Simulation summary

r²SCAN+rVV10 on r²SCAN geometries run on surface obtained by adding 4.8 S atoms per nm² to bare Mo(110), recoil ejection of Mo from the surface, kick along the outward normal to Mo, 10 Mo-Mo and 1 Mo-S bonds to the surface, 1.83 Å below the highest atom, 0.84 nm² cell at 0 K (remark: the same calculation in r2SCAN missed its lab check on differences between elements' cohesive energies) finished: frozen-atom removal energy (to take neutral Mo far away with every atom frozen) = 7.54 eV
r²SCAN+rVV10//rev-vdW-DF2 run on the reaction SiI3CH2CHCH2* → CH2CHCH2* + SiI3* on Ni/Si-terminated NiSi(010) (axes b < a < c) (remark: the same calculation in rev-vdW-DF2 missed its lab check; only an estimate, as no saddle converged) finished: activation barrier from the adsorbed reactant = 0.77 eV, energy of the transition state relative to the gas-phase reactant = -1.96 eV
ωB97M-V//ωB97X-D3(BJ) run on gas-phase reaction Si(CH3)2(N(CH3)2)2 + Si(NH2)(OSiH3)3 → Si(CH3)2(NH2)(N(CH3)2) + Si(OSiH3)3(N(CH3)2), second reactant: a molecular model of an amino group on oxide; surface modeled: silicon oxynitride finished: Eckart tunneling factor at the highest transition state (100 °C) = 1, Eckart tunneling factor at the highest transition state (200 °C) = 1, Eckart tunneling factor at the highest transition state (300 °C) = 1, Eckart tunneling factor at the highest transition state (400 °C) = 1
r²SCAN+rVV10 run on bare Cu(111), band of the skeletal bend at CH bonded to two C and Cu (2 modes per cell) at the reacting site after the step RuCp2 → Ru(C5H5)* + C5H5*, 0.9 nm² cell (remark: not checked against measurements; the product may have lower forms) finished: infrared intensity (per cell, field normal to the surface) = 0.0 km/mol
harmonic transition-state theory on r²SCAN+rVV10//rev-vdW-DF2 run on reaction Ru(tmm)(CO)3* + O* → Ru(CO)3* + CH2C(CH2)CH2O* on Ru(10-15) precovered with 8.9 O per nm², 1.69 nm² cell, tmm: trimethylenemethane (remark: the same calculation in rev-vdW-DF2 missed its lab check on clean surfaces' barriers; the layer rearranges into a higher form than its reference, and a lower one may exist; an adsorbed state may be short-lived; the layer rearranges into a lower form than its reference; the layer has a lower arrangement that the search missed; the barrier may be far too high, as the path may not begin at the reactant's lowest pose; the search may have missed a lower arrangement of the layer; the barrier may be too low, as DFT didn't follow the whole path; DFT didn't follow the whole path; may be too fast, as any rise to the separated fragments isn't counted) finished: log10 of the forward rate constant in s⁻¹ (200 °C, per site at unit coverages) = -11.1, log10 of the forward rate constant in s⁻¹ (300 °C, per site at unit coverages) = -6.8, log10 of the forward rate constant in s⁻¹ (400 °C, per site at unit coverages) = -3.7
PBE0-D3(BJ)//ωB97X-D3(BJ) run on the gas-phase protolysis SiH3N(CH3)2 + (CH3)3CNH2 → SiH3NHC(CH3)3 + HN(CH3)2 (remark: the same calculation in ωB97M-V missed its lab check on activation energies) finished: activation enthalpy at 298 K (from separated reactants, singlet path) = 89.6 kJ/mol
LAK on r²SCAN geometries run on amorphous indium gallium oxide with an atomic In:Ga ratio of 2:1, In atom (bonded to 6 O; 3.44 Å from the defect) at an O vacancy holding one H (charge -1; as H on metal; the missing O was bonded to 1 In and 2 Ga; nearest metals In at 1.5 Å, Ga at 2.1 Å, Ga at 2.1 Å, In at 3.2 Å and Ga at 3.4 Å) (remark: such values missed their lab check, which had only other elements; a learned potential made the glass; the structure isn't a minimum in HSE06; it may ionize in a larger cell; metals trap two of the electrons, and in HSE06 such forms are almost never as stable as charge +1) finished: quadrupole coupling C_Q of ¹¹⁵In = 207 MHz
PBE0-D3(BJ)//ωB97X-D3(BJ) run on the gas-phase dissociative ionization e⁻ + SbCl2(OSiMe3) → SbCl2 + OSiMe3⁺ (rearranged) + 2 e⁻ (remark: not checked against measurements) finished: thermochemical threshold energy at 0 K = 9.76 eV
r²SCAN+rVV10 run on low-cristobalite SiO2(101) (single-silanol coverage: 4.9 nm⁻²), band of the bend of OH bonded to Si (mixed with the Si-O stretch of OH bonded to Si; motion of the slab's own bonds; the lower in wavenumber of 2 such; 4 modes per cell) at the reacting site before the step Ge-O-H* + HfCl4 → Ge-O-HfCl3* + HCl (earlier: GeCl4 binds at O-H and loses Cl as HCl, then H2O replaces the grafted group's Cl with OH, releasing HCl (three times)), 1.6 nm² supercell (remark: such values missed their lab check in r2SCAN+rVV10) finished: harmonic wavenumber of the band's lowest mode = 953 cm-1, harmonic wavenumber of the band's highest mode = 1004 cm-1, harmonic wavenumber (as seen by a field normal to the surface) = 966 cm-1, harmonic wavenumber (as seen by a field parallel to the surface) = 973 cm-1
r2SCAN meta-GGA run on ordered Hf0.5Zr0.5O2 (space group Pc), pair made of a C-for-O substitution and an Y-for-Zr substitution (CO–YZr), ordered alloy, lowest-energy configuration for each charge state (remark: the supercell may bias an open shell's anisotropy; not checked against measurements) finished: lowest principal value of the elastic dipole (positive if it expands the crystal) (charge +2, Fermi level at the valence band top) = 10.2 eV, middle principal value of the elastic dipole (positive if it expands the crystal) (charge +2, Fermi level at the valence band top) = 16.0 eV, highest principal value of the elastic dipole (positive if it expands the crystal) (charge +2, Fermi level at the valence band top) = 22.8 eV
PBEsol on HSE06 geometries run on HfO2 (space group Pca2_1), pair made of a Sr-for-Hf substitution and a Sr-for-Hf substitution (SrHf–SrHf), charge 0, spin 1, about C1 symmetry, nucleus: Sr with 8 O at 2.31 to 3.09 Å, part of the defect, 3.35 Å from the atom with the most spin (remark: the electron may be partly the host's own; the isotropic part lacks core polarization) finished: isotropic ⁸⁷Sr hyperfine coupling a = 0.12 MHz, axial ⁸⁷Sr hyperfine coupling b (A∥ = a + 2b) = -0.04 MHz
binary-encounter-Bethe (BEB) theory on G0W0 levels//ωB97X-D3(BJ) run on gaseous Zn(Me-amd)2, name: bis(N,N'-dimethylacetamidinato)zinc (remark: not checked against measurements) finished: total electron-impact ionization cross section at 50 eV = 32.1 Å², total electron-impact ionization cross section at 70 eV = 34.3 Å², total electron-impact ionization cross section at 100 eV = 33.9 Å², total electron-impact ionization cross section at 200 eV = 27.9 Å², total electron-impact ionization cross section at 500 eV = 17.0 Å², total electron-impact ionization cross section at 1000 eV = 10.5 Å²
r²SCAN ΔSCF on r²SCAN+rVV10 geometries run on bare AlN(10-10) surface, F atom (bonded to Al of the surface; one of 2 alike) of reacted XeF2 (split into Xe (on Al) and 2 × F (on Al)), 1.08 nm⁻² coverage (remark: not checked against measurements; other products may be lower) finished: core-level F 1s binding-energy shift (relative to F bonded to Xe in gaseous XeF2) = -2.27 eV, initial-state part of the F 1s shift (relative to F bonded to Xe in gaseous XeF2) = -1.71 eV, final-state (screening) part of the F 1s shift (relative to F bonded to Xe in gaseous XeF2) = -0.56 eV
rev-vdW-DF2//r²SCAN+rVV10 run on amorphous Si3N4 surface terminated with 4.3 NH2 and 4.3 NH per nm², etch step (*N)3Si(NH2) + HF(g) + H2O(g) → (*N)2SiF(NH2) + *NH + H2O(g) (HF breaking the Si-N back bond, with H2O as the proton's relay), Si site, reactant r(Si-N) = 1.73, 1.73, 1.79, 1.79 Å, rupture of the 1.79 Å bond, A_cell = 1.16 nm² (remark: not checked against measurements; one patch of a glass that a learned potential made; one site of one small amorphous model; the product has a lower form; the surface is metastable, as it has a lower form) finished: reaction energy (from the separated reactants to the separated products, at the best site found) = -1.90 eV
HSE06 hybrid DFT run on GaP, Ta-for-Ga substitution (TaGa), μ_tot(q = +1) = 1 μB, μ_tot(q = 0) = 2 μB finished: transition level above valence band (+1/0) = 0.81 eV, transition level below conduction band (+1/0) = 1.45 eV
r²SCAN+rVV10 run on c-CeO2(110) (fluorite, Fm-3m, free-standing slab, 8 cation layers), both in-plane lattice parameters strained by +2%, bare faces (remark: not checked against measurements) finished: spacing between cation layers 1 and 2 (counted from the surface, mean of both faces) = 1.591 Å, spacing between cation layers 2 and 3 (counted from the surface, mean of both faces) = 2.048 Å, spacing between cation layers 3 and 4 (counted from the surface, mean of both faces) = 1.798 Å, spacing between cation layers 4 and 5 (counted from the surface, mean of both faces) = 1.953 Å
r²SCAN+rVV10 run on amorphous InGaZnO4 network, reaction Zn-O + H2S → Zn-SH + H-O of one molecule with one Zn-O bond, at one 2 Å bond picked for a low transition state, with the attacked Zn bonded to 4 O, and the leaving O to 1 Ga, 2 Zn and 1 In at angles of 111°, 120° and 122° to the bond (remark: a learned potential made the glass; other bonds change too) finished: zero-point correction to the energy of the molecule beside the bond before it reacts (relative to the free gas and the empty glass) = 0.11 eV
DD-PBE0 on HSE06 geometries run on α-Al2O3 (space group R-3c), Re on Al's site, charge +2, spin 1, about C1 symmetry, nucleus: O with 1 Re at 1.90 Å and 3 Al at 1.90 to 2.11 Å, 1.9 Å from the atom with the most spin finished: isotropic ¹⁷O hyperfine coupling a = -1.32 MHz, axial ¹⁷O hyperfine coupling b (A∥ = a + 2b) = -6.34 MHz, net spin on the atom (in its Voronoi cell) = 0.086 electrons
RPBE//rev-vdW-DF2 run on the reaction CCNH* → CCN* + H* on Pt(111) (remark: not checked against measurements) finished: reaction energy (each species adsorbed separately) = -0.10 eV
RPBE//r²SCAN+rVV10 run on Cl-covered Pd(111) at a coverage of 15.3 Cl atoms/nm², starting from the clean surface, reaction Cl(g) → Cl(surface), surface unit cell of 0.79 nm² (remark: r2SCAN+rVV10 missed its lab check; a rebuilt layer, which a real surface needn't reach; its electronic state is in doubt; r2SCAN+rVV10's magnetism here may be an artefact) finished: mean reaction energy (from zero up to this coverage) = -1.95 eV
LDA on r²SCAN+rVV10 geometries run on a free-standing (101) film of 8 cation layers cut from polar orthorhombic (Pca21) ZrO2, polar axis c, with 3 NH3 taken up on each face per 37 Å² cell (remark: not checked against measurements; includes the effect of the field from its faces' net charge; the bare film is only metastable; it may have no barrier to the lower form; only metastable) finished: energy change from the bare film (per NH3 taken up, negative if favorable) = -1.358 eV
transition-state theory on r²SCAN+rVV10 run on amorphous Si2N2O network, reaction Si-O + CH3OH → Si-OCH3 + H-O of one molecule with one Si-O bond, single site chosen for a low-energy TS and product: bond length 1.63 Å, Si under attack bound to 3 O and 1 N, departing O bound to 2 Si with a bond angle of 120° (remark: not checked against measurements; a learned potential made the glass; the attacked bond doesn't fully break; no tunnelling or back reaction) finished: log10 of the prefactor in s⁻¹ (including the zero-point term, 25 °C) = 14.6, log10 of the rate constant in s⁻¹ (once the molecule is beside the bond, 400 °C) = 6.0, log10 of the rate per bond in s⁻¹ (in equilibrium with the gas at 1 bar, 400 °C) = 0.6, log10 of the prefactor in s⁻¹ (including the zero-point term, 400 °C) = 13.7, log10 of the rate constant in s⁻¹ (once the molecule is beside the bond, 900 °C) = 9.0, log10 of the rate per bond in s⁻¹ (in equilibrium with the gas at 1 bar, 900 °C) = 1.9
r²SCAN+rVV10 run on Ge(100)-(2×1), with one OH and one H on each dimer, and every OH on the same side of the row, surface Ge atom (bonded to O and 2 Ge, and to F of the adsorbate; 1.5 Å below the adsorbate-free surface's top heavy atom) beside reacted NF3 (split into F2N (on Ge) and F (on Ge)), coverage 0.78 per nm² (remark: other products may be lower) finished: bond length Ge-O = 1.82 Å, shortest bond length Ge-Ge = 2.45 Å, longest bond length Ge-Ge = 2.46 Å, bond length Ge-F (to the adsorbate) = 1.76 Å
r2SCAN meta-GGA run on ZrSi2 (space group Cmcm) (remark: not checked against measurements) finished: bulk ballistic conductance per area at 300 K (along [100]) = 0.332 ×10¹⁵ S/m²
HSE06 on r²SCAN+rVV10 geometries run on rock salt ZnO with Sn on 2.08% of the cation sites and compensating vacancies on 2.08% of the cation sites, stress-free, one quasi-random Zn46SnO48 cell (remark: the same calculation in r2SCAN+rVV10 missed its lab check) finished: energy relative to the wurtzite phase = 217.6 meV per formula unit
HSE06 on r²SCAN geometries run on amorphous gallium zinc oxide with an atomic Ga:Zn ratio of 1:2, Zn atom (bonded to 4 O; 2.73 Å from the defect) at an O vacancy holding one H (charge -1; as H on metal; the missing O was bonded to 4 Zn; nearest metals Zn at 1.8 Å, Zn at 1.8 Å, Zn at 2.0 Å, Zn at 2.2 Å and Ga at 3.1 Å) (remark: such values missed their lab check; a learned potential made the glass; it may ionize in a larger cell; metals trap two of the electrons, and in HSE06 such forms are almost never as stable as charge +1) finished: quadrupole coupling C_Q of ⁶⁷Zn = 15.7 MHz
r²SCAN+rVV10 run on Ce-alloyed polar Pca2₁ HfO2 with Ce on 12.5% of cation sites, on a (001) polar-phase template at +2% epitaxial strain, in its own energetically favored orientation, one Hf28Ce4O64 quasirandom configuration (remark: not checked against measurements) finished: energy relative to the polar Pca21 film = -13.7 meV per formula unit
r²SCAN+rVV10 run on fluorinated (110) surface of rutile GeO2 bearing 5.6 terminal and 5.6 bridging F atoms per nm², following uptake of 3.7 HF molecules per nm², surface unit cell of 1.07 nm² (remark: a rebuilt layer, which a real surface needn't reach; sensitive to the slab's thickness) finished: mean Bader charge before the modification (lifted surface Ge bonded to 1 F of the added atoms) = 2.65 e, mean Bader charge after the modification (lifted surface Ge bonded to 1 F of the added atoms) = 2.70 e, mean length of the intact back bonds to F, O before the modification (lifted surface Ge bonded to 1 F of the added atoms) = 1.872 Å, mean length of the intact back bonds to F, O after the modification (lifted surface Ge bonded to 1 F of the added atoms) = 1.896 Å
optB86b-vdW on r²SCAN geometries run on HfB2 (space group P6/mmm), interstitial Os (remark: not checked against measurements; may not be converged with the cell's size; it pushes an atom of B off its site) finished: solution energy (against bulk Os) = 10.17 eV
r²SCAN-D4/SMD//B3LYP-D4 run on aqueous cleavage of the Si-O bond of SiH-O at a corner of the cage Si4O6, whose other corners bear H (a cluster model of hydrogen silsesquioxane) by H3PO4, explicit solvation by 3 further H2O, 1 mol dm⁻³ etchant, by an associative mechanism (remark: this method missed its lab check) finished: Gibbs energy of the intermediate relative to the separated reactants (adduct, 25 °C) = 21.7 kJ/mol
LDA on r²SCAN+rVV10 geometries run on Cr in place of Ga at the 180° domain wall on (21-30) in wurtzite GaN, an IDB* with a kink every 2½ cells, whose step moves those kinks, charge 0, one defect per 87 Å² of wall (remark: not checked against measurements; one structure has almost no gap) finished: barrier for the wall to step through the defect (easier direction) = 0.986 eV, barrier for the wall to step through the defect (harder direction) = 1.007 eV, highest overall climb for the wall to pass the defect (easier direction) = 1.449 eV, highest overall climb for the wall to pass the defect (harder direction) = 1.453 eV
r²SCAN+rVV10 run on regular Hf–O bond, near-interface, HfSiO4 on Si(001), 1.4 Å into the amorphous HfSiO4 from interface 1, the upper (001) face of Si against HfSiO4, total charge 0, reaction: Hf-O + H2O → Hf-OH + H-O (remark: one path at one site in one model; the bonds that change differ from those named; not checked against measurements) finished: energy of the initial state relative to the neutral site alone and H2O in the gas = -0.55 eV, energy of the transition state relative to the neutral site alone and H2O in the gas = 1.24 eV, energy of the final state relative to the neutral site alone and H2O in the gas = 0.69 eV